We ran DFT (PBEsol) on a neutral manganese antisite on the iron site in Fe2MnTi3 [P4/mmm] (24-atom cell) and found that its mean outward shift of the defect site's first shell of neighbours is -0.006 Å and its largest shift of a host atom is 0.009 Å.

When a neutral oxygen vacancy (2-fold site) in Li2O4S [Cmcm] (42-atom cell) is calculated with HSE06 hybrid DFT (remark: doubtful: a label or description may not fit the structure that was computed), the mean outward shift of the defect site's first shell of neighbours is -0.077 Å.

We ran r2SCAN meta-GGA on a neutral antimony antisite on the titanium site (site 1 of 2) in C2SbSiTi4 [P-6m2] (32-atom cell) and found that its mean outward shift of the defect site's first shell of neighbours is 0.129 Å and its largest shift of a host atom is 0.142 Å.

We ran r2SCAN meta-GGA on a neutral Tl vacancy in Li2TlAlSe4 [I-4] (40-atom cell) and found that its mean outward shift of the defect site's first shell of neighbours is -0.505 Å and its largest shift of a host atom is 0.984 Å.